DFT results

[DFT (LDA)] 2H-SiGe (remark: doubtful: it includes the strain energy of another functional's geometry): ΔE relative to Pmm2 = 13.41 meV per atom
[DFT (PBE)] Ti2ZrPb3O9 in Pmm2, under biaxial strain of +1% in the (001) plane: average volume per atom = 14.2 Å³ per atom
[DFT (PBEsol)] Ni3Cd3Te4 in Pm: shortest Cd nearest-neighbour distance = 2.544 Å, distance from cadmium to the furthest atom in its first coordination sphere = 3.540 Å
[DFT (PBE)] Ba2ZrSnO6 in P4/mmm: crystal density = 6.460 g/cm^3, average distance from each atom to its closest neighbor = 2.275 Å, a-axis lattice constant = 5.939 Å, cell length c = 4.231 Å, mean distance between the barium site and the 12 closest atoms = 2.977 Å
[DFT (r2SCAN)] SnAu3 in I4/mmm: average volume per atom = 19.1 Å³ per atom
[SevenNet-l3i5 (machine-learned potential)] TiHf2CN2 in P3m1: lowest optical phonon frequency at Γ (imaginary shown as negative) = 91.70 cm⁻¹
[DFT (PBE)] TiFeLiO4 in C2 (remark: doubtful): calculated E_gap = 1.09 eV
[DFT (PBEsol)] Ti2RuAl3 in I-4m2, +1.2% biaxial strain in the (001) plane: strain component in the direction normal to (001) = -1.312 %